Simulation summary

crystal & space group & measured & method & result \\
\hline
Pt₂Cu₃Au₂ & C2/m, #12 & - & r²SCAN & elastic constant C11 218 GPa; elastic constant C12 159 GPa; elastic constant C13 160 GPa; elastic constant C22 264 GPa; elastic constant C23 131 GPa; elastic constant C33 278 GPa \\
Zr5Mn4Zn & P4/mmm & - & r²SCAN & largest sphere-integrated spin magnetic moment 3.70 μB \\
CsSnMoF₆ & Imma, #74 & - & r²SCAN+U shifted to the HSE06 gap & n(0) 1.68; high-frequency dielectric constant ε_∞ 2.83; index of refraction n for 589 nm light 1.72; optical birefringence (λ → ∞) 0.036; optical birefringence at 589 nm 0.046; ν_d 22 \\
MnAsO₂At & P2₁/m, #11 & - & r²SCAN shifted to the HSE06 gap & n(0) 2.42; high-frequency dielectric constant ε_∞ 5.84; index of refraction n for 589 nm light 2.56; optical birefringence (λ → ∞) 0.079; optical birefringence at 589 nm 0.104; ν_d 13 \\
TaMoC & P3m1, #156 & - & r²SCAN & calculated E_g 0.0 eV \\
LaPd₂Sn₂ & C2/m, #12 & - & r²SCAN & V_zz(La) -7.06 ×10²¹ V/m²; EFG asymmetry parameter η at the La site 0.37; magnitude of the La quadrupole coupling constant 35.2 MHz; highest nuclear quadrupole resonance frequency of lanthanum 7.43 MHz; V_zz(Pd) -2.88 ×10²¹ V/m²; EFG asymmetry parameter η at the Pd site 0.67 \\
CrMnCoGe & F4̄3m, #216 & - & r²SCAN & avg. Bader vol. (Cr) 11.3 Å³; avg. Bader vol. (Mn) 11.3 Å³; avg. Bader vol. (Co) 12.4 Å³; avg. Bader vol. (Ge) 15.6 Å³ \\
Tl₂CdSiTe₄ & I4̄2m, #121 & - & r²SCAN+rVV10 & electron DOS mass m_de 0.76 m₀; 300 K effective density of conduction-band states N_C 1.7e+19 cm⁻³; CB1–CB2 separation 0.50 eV; hole effective mass m_p* 0.53 m₀; hole DOS mass m_dh 0.80 m₀; effective density of states at the valence band edge at 300 K 1.8e+19 cm⁻³ \\
YPd₈Cu₄ & I4/mmm, #139 & - & r²SCAN & DOS at the Fermi level 0.41 per eV per atom \\
V₁₂PdSn₃ & Pmmm, #47 & - & r²SCAN & magnetic moment per atom 0.0 μ_B/atom \\
Mo3OsBe8 & P3m1 & - & r²SCAN & Mo-4d N(E_F) per eV per Mo atom 0.61; Os-5d N(E_F) per eV per Os atom 0.50 \\
NiV2(PO4)3 & P-1 & - & r²SCAN+U shifted to the HSE06 gap & calculated absorption onset energy minus bandgap 0.01 eV; E_onset (direct absorption, α = 10/μm) 1.54 eV; optical absorption coefficient for vertical transitions at a wavelength of 589 nm 3.0 per μm; ideal solar cell efficiency for a 0.5 μm thick absorber with direct absorption only 24.5 % \\
BaPtBiSb & Cmcm, #63 & - & r²SCAN+rVV10 & K_0 62 GPa \\
ordered CdTe₀.₅S₀.₅ & P3m1, #156 & - & r²SCAN+rVV10 & S 3p PDOS per atom integrated over occupied states 5.2; occupied S 3p band center relative to the valence band maximum -2.97 eV \\
calcium chromate(VI) & Cmcm, #63 & - & r²SCAN & elastic constant C11 125 GPa; elastic constant C12 24.1 GPa; elastic constant C13 53.8 GPa; elastic constant C22 49.1 GPa; elastic constant C23 23.3 GPa; elastic constant C33 80.6 GPa \\
LaYRu & P6̄2m, #189 & - & r²SCAN & dip position in the reflection spectrum 520 nm; minimum reflectance of the dip 57 % \\
Ba2CaNpO6 & P21/c & Ba2CaNpO6 (phase not stated): formation enthalpy = -3159.3 kJ/mol (298.15 K) & r²SCAN & E_f -3.3 eV per atom \\
CrMnB₄ & Immm, #71 & - & r²SCAN & mean Bader effective charge Q_B of Cr 1.13 e; mean Bader effective charge Q_B of Mn 1.03 e; mean Bader effective charge Q_B of B -0.54 e \\
Na₂ScTiS₄ & P2/m, #10 & - & HSE06 & calculated E_g 1.7 eV \\
C₁₁H₁₁ClN₂O & P2₁, #4 & - & r²SCAN with spin–orbit coupling & spin splitting of the valence band 1 meV; conduction-band spin splitting 0.00 meV \\
BaIr₂GaAs & I4mm, #107 & - & r²SCAN & imaginary part of the interband dielectric function at 3 eV 12; imaginary part of the interband dielectric function at 5 eV 6.8 \\
Ba3Pd6In5 & Immm & - & r²SCAN & E_f -0.7 eV per atom \\
Pu₃CSb & Pm3̄m, #221 & - & r²SCAN & ħω_p (intraband, unscreened) 1.80 eV; solar-weighted absorptance of an optically thick sample 56 %; luminous transmittance of a 10 nm thick film 31 %; ⟨ε_2^inter⟩ (800–2500 nm) 18 \\
CdMnCrS₄ & Imma, #74 & - & r²SCAN & Drude plasma energy ħΩ_p 1.63 eV; rms Fermi velocity ⟨v_F²⟩^(1/2) 2.79 ×10⁵ m/s; product of resistivity and mean free path 55.0 ×10⁻¹⁶ Ω m²; lowest free-carrier plasma energy 1.32 eV; maximum plasma frequency 1.81 eV; electrical resistivity times electron mean free path (ρ·λ) for transport along the best axis 46.8 ×10⁻¹⁶ Ω m² \\